Calculated properties

tetragonal Rb₂MgCl₂Br₂ [I4/mmm, tetragonal], (100)-oriented surface, 10.0 Å film
functional: vdW-DF-cx
VBM depth below vacuum: 5.40 eV

Sr2Ca2Bi2S [I4/mmm]
functional: DFT-LDA
reciprocal of the direction-averaged inverse hole effective mass: 0.169 mₑ

tetragonal Sr₂IrPt₃Al₄ [P4̄m2, tetragonal], Irᵢ⁰ center, 30-atom cell, from the pure elements
functional: r²SCAN+SOC
remark: doubtful: it includes the strain energy of another functional's geometry
ΔE_f: 1.97 eV

Pt2SSe2Te [Cm], I substituting for S (site 1 of 2), 1 in 6
functional: r²SCAN+D3(BJ)
substitution energy: 0.83 eV

tetragonal MgV₂Rh₃ [P4/mmm, tetragonal]
functional: HSE12
mean density of states in a window of roughly ±0.2 eV centred on E_F: 0.571 states/eV per atom

rhombohedral SnGe₄S₂Te₃ [R3m, rhombohedral], (112̄0)-oriented surface, 6.1 Å film
functional: r2SCAN meta-GGA
calculated lowest direct bandgap: 0.987 eV

orthorhombic CrRh₅ [Cmmm, orthorhombic]
functional: SevenNet-l3i5 (machine-learned potential)
remark: without LO-TO splitting
highest Γ-point phonon frequency: 226 cm^-1

tetragonal Ir₅Pt [P4/mmm, tetragonal], (110)-oriented surface, 3.8 Å film
functional: HSE06 hybrid DFT
calculated band gap: 0.00 eV

hexagonal La₃CSb [P6₃/mmc, hexagonal], (101̄0)-oriented surface, 18.1 Å film
functional: r2SCAN meta-GGA
average distance from each atom to its closest neighbor: 2.738 Å
film thickness (nucleus to nucleus): 16.35 Å
closest atom–atom distance: 2.504 Å

PbFCl-type europium oxide chloride, H_O center, 1 in 8
functional: HSE06 hybrid DFT
remark: doubtful: the run may have ended in a false, metastable or unconverged electronic or spin state
mean density of states in a window of roughly ±0.4 eV centred on E_F: 0.313 states/eV per atom
degree of spin polarisation around E_F: 100 %
largest on-site spin moment: 6.133 Bohr magnetons

monoclinic Ba₂InTe₄ [P2₁/m, monoclinic], Te_In⁰ center, 28-atom cell
functional: BEEF-vdW
remark: doubtful: the cells may differ in a second way, such as a distortion that only some of them made, so their differences needn't come from the stated change
mean density of states in a window of roughly ±0.4 eV centred on E_F: 0.124 states/eV per atom

monoclinic TaSn₂SSe₅ [Cm, monoclinic]
functional: r²SCAN+D3(BJ)-ATM
volume: 25.5 A^3/atom